DFT results

PBEsol (partly with r²SCAN force constants) + T-matrix and Boltzmann transport predicts that As at the Zn position (AsZn) in rhombohedral ZnInGaO4 [R3m, rhombohedral] (ordered model, q = +3, n_def = 1×10²⁰ cm⁻³, without phonon-carrier scattering) (remark: the same calculation in r2SCAN missed its lab check on dopants that give free carriers; the defect's scattering is probably a little low; the real, disordered material conducts heat much less well) has a mean defect-induced phonon scattering rate at 0.5 THz of 0.082 ns⁻¹ and a mean defect-induced phonon scattering rate at 1 THz of 1.8 ns⁻¹.